| crystal | symmetry | case | functional | remark | electron affinity χ [eV] |
|---|---|---|---|---|---|
| CdIn4As4Se | R3m | (01-120) surface, ending in CdIn4As4Se over CdIn4As4Se, from the bulk band edges | HSE06 | - | 4.8 |
| LaInF6 | Fm-3m, #225 | (100) surface plane, outermost layer F, subsurface LaInF4, from the bulk band edges | r²SCAN | - | 3.4 |
| Sr4CaTe5 | I4/mmm, #139 | (112) surface plane, outermost layer SrTe, subsurface SrTe and CaTe, from the bulk band edges | HSE06 | - | 2.5 |
| InAl3Sb4 | P-43m, #215 | (100) surface plane, outermost layer In (out of InAl), subsurface 2 Sb, from the bulk band edges | r²SCAN+rVV10 | - | 3.4 |
| Cu2CdGeSe3S | Cm, #8 | (001) surface plane, outermost layer half a layer of Cu, subsurface 2 Se, from the bulk band edges | HSE06 | - | 4.2 |
| Zn2SnSiAs4 | I-4 | (001) surface, ending in half a plane of ZnSn over 2 As, from the bulk band edges | HSE06 | - | 3.3 |
| Sr5Bi2O2 | P4/mmm, #123 | (101) surface plane, outermost layer half a layer of Bi, subsurface Sr, from the bulk band edges | r²SCAN+rVV10 | - | 2.6 |
| RbYS2 | R-3m, #166 | (0001) surface plane, outermost layer half a layer of Rb, subsurface S, from the bulk band edges | HSE06 | - | -1.0 |
| Ba4SrF10 | I4/m, #87 | (312) surface plane, outermost layer Ba4SrF10, subsurface Ba4SrF10, from the bulk band edges | r²SCAN | - | -0.2 |
| MnF5 | P2_1, #4 | (021) surface plane, outermost layer F, subsurface F, from the bulk band edges | r²SCAN+rVV10 | The electron affinity lies outside the usual range, so it may be wrong | 9.1 |
| Na3ScF6 | P21/c | (001) surface, ending in NaF over F, from the bulk band edges | r²SCAN | - | 0.2 |
| BaAg2GeSeS3 | P1, #1 | (10-1) surface plane, outermost layer half a layer of Ba, subsurface S, from the bulk band edges | HSE06 | - | 1.9 |
| Sr3W2O9 | C2/c, #15 | (110) surface plane, outermost layer half a layer of O, subsurface O, W, SrO, half a layer of O and SrO, from the bulk band edges | r²SCAN | - | 3.3 |
| C3H4KN7O | P2_1, #4 | (001) surface plane, outermost layer H, subsurface HNO, from the bulk band edges | r²SCAN+rVV10 | - | 2.3 |
| Sn3GeO8 | Immm, #71 | (011) surface plane, outermost layer 2 O, subsurface 2 Sn, from the bulk band edges | HSE06 | - | 6.4 |
| Na2ZnB6O11 | C2/c, #15 | (110) surface plane, outermost layer O, subsurface Na, O, B, BO and NaBO2, from the bulk band edges | r²SCAN | - | 0.9 |
| SrRuO3 | P21/m | (100) surface, ending in O over Sr, from the bulk band edges | HSE06 | - | 3.0 |
| C7H8BNO2 | P212121 | (001) surface, ending in H over CH, H, H, CO, H, BO, C, HN and CH, from the bulk band edges | HSE06 | - | 2.1 |
| AgAsS | Pnma | (101) surface, ending in S over Ag, from the bulk band edges | HSE06 | - | 4.4 |
| (NH4)3Ga2(PO4)3 | C2/c | (110) surface, ending in HO over HO and N2H2P, from the bulk band edges | HSE06 | - | 1.3 |
| MgZnSe2 | Cm, #8 | (010) surface plane, outermost layer MgZnSe2, subsurface MgZnSe2, from the bulk band edges | r²SCAN+rVV10 | - | 3.7 |
| VSbO4 | I4_1md, #109 | (100) surface plane, outermost layer O, subsurface VSbO2, from the bulk band edges | r²SCAN | - | 5.2 |
| MgHgS2 | Cm, #8 | (10-1) surface plane, outermost layer S, subsurface MgHgS, from the bulk band edges | r²SCAN | - | 4.9 |
| AgPdF6 | P-1, #2 | (111) surface plane, outermost layer 0.5 F (out of AgPdF2), subsurface half a layer of F, half a layer of AgPdF2, half a layer of F, 2 F, AgPdF1.5 (out of AgPdF2) and 2 F, from the bulk band edges | r²SCAN | - | 8.5 |